At the BEEF-vdW level, FePt6Au in I4/mmm shows a magnetization M of 0.0 μB/atom.